{"formula": "MgZnSi₂As₄", "sg": "I4̄", "xc": "DFT-PBEsol", "bulk modulus [GPa]": 69}
{"formula": "Ni2AuInBi", "sg": "P3m1", "xc": "SevenNet-0 (machine-learned potential)", "bulk modulus [GPa]": 95}
{"formula": "Sc2TaNbO8", "sg": "P2", "xc": "DFT-PBE", "bulk modulus [GPa]": 172}
{"formula": "Mg₂ZnSiO₅", "sg": "Cmme", "xc": "rigid-ion Morse (force field)", "bulk modulus [GPa]": 150}
{"formula": "AlInGa₄As₆", "sg": "C222", "xc": "DFT-PBE", "bulk modulus [GPa]": 60}
{"formula": "PtFeCo₅Ni", "sg": "Immm", "xc": "PET-OMat-S (machine-learned potential)", "bulk modulus [GPa]": 188}
{"formula": "In6Se5S", "sg": "Cm", "xc": "SevenNet-0+D3(BJ) (machine-learned potential)", "bulk modulus [GPa]": 29}
{"formula": "InGa₅PSb₅", "sg": "Pmm2", "xc": "SevenNet-l3i5 (machine-learned potential)", "bulk modulus [GPa]": 36}
{"formula": "Si₇GeC₃Sn₃", "sg": "Cm", "xc": "PET-MAD-S 1.6 (machine-learned potential)", "bulk modulus [GPa]": 88}
{"formula": "InGaN₂", "sg": "P4̄m2", "xc": "DFT-PBE", "bulk modulus [GPa]": 142}
{"formula": "Na₂Ga₃", "sg": "I4/mmm", "xc": "PET-MAD-S 1.6 (machine-learned potential)", "bulk modulus [GPa]": 32}
{"formula": "MgZnO2", "sg": "P-4m2", "xc": "DFT-PBE", "bulk modulus [GPa]": 121}
{"formula": "Hf4CN2", "sg": "I4/mmm", "xc": "DFT (LDA)", "bulk modulus [GPa]": 241}
{"formula": "InSn₃", "sg": "I4/mmm", "xc": "DFT-PBE", "bulk modulus [GPa]": 44}
{"formula": "PtCuGaAs", "sg": "P3m1", "xc": "MACE-MPA-0 (machine-learned potential)", "bulk modulus [GPa]": 95}
{"formula": "Mo₄SSeTe₆", "sg": "Pm", "xc": "rev-vdW-DF2", "bulk modulus [GPa]": 41}
{"formula": "Pb₄TeS₃", "sg": "Pm3̄m", "xc": "DFT-PBE", "bulk modulus [GPa]": 48}
{"formula": "Na₂TaNbO₆", "sg": "P4mm", "xc": "MACE-MPA-0 (machine-learned potential)", "bulk modulus [GPa]": 134}
{"formula": "Mn₂CoIrSi₂", "sg": "Pmc2₁", "xc": "PET-OMat-S (machine-learned potential)", "bulk modulus [GPa]": 154}
{"formula": "ZrTi4N5", "sg": "I4/m", "xc": "PET-OMAD-S (machine-learned potential)", "bulk modulus [GPa]": 250}
{"formula": "BaSrZrTiO₆", "sg": "Pmm2", "xc": "MACE-MPA-0 (machine-learned potential)", "bulk modulus [GPa]": 126}
{"formula": "Bi₂SSeTe", "sg": "R3m", "xc": "SevenNet-l3i5+D3(BJ) (machine-learned potential)", "bulk modulus [GPa]": 37}
{"formula": "CdHgSe₂", "sg": "P4̄m2", "xc": "WC", "bulk modulus [GPa]": 54}
{"formula": "SrCaPBr", "sg": "P4/mmm", "xc": "DFT-PBE", "bulk modulus [GPa]": 41}
{"formula": "SnSi3C2Ge2", "sg": "Pm", "xc": "PET-MAD-S 1.6 (machine-learned potential)", "bulk modulus [GPa]": 110}
{"formula": "Cd2Sn2AsP3", "sg": "C2", "xc": "PET-OMat-S (machine-learned potential)", "bulk modulus [GPa]": 52}
{"formula": "ScGaN2", "sg": "Pmn21", "xc": "DFT-PBEsol", "bulk modulus [GPa]": 157}
{"formula": "AlN (aluminum nitride)", "sg": "F4̄3m", "xc": "PET-OMat-S (machine-learned potential)", "bulk modulus [GPa]": 190, "expt.": "AlN (wurtzite, P63mc): bulk modulus = 202 GPa"}
{"formula": "antiperovskite Ca3NBi", "sg": "Pm-3m", "xc": "MACE-MPA-0 (machine-learned potential)", "bulk modulus [GPa]": 51}
{"formula": "body-centered cubic lithium", "xc": "MEAM (force field)", "bulk modulus [GPa]": 16, "expt.": "bulk modulus = 11.402 GPa (bcc, 298 K, annealed)"}
{"formula": "GeSi₉", "sg": "R3m", "xc": "GFN1-xTB (tight binding)", "bulk modulus [GPa]": 83}
{"formula": "In4GaSb2As3", "sg": "Cm", "xc": "PET-OMat-S (machine-learned potential)", "bulk modulus [GPa]": 45}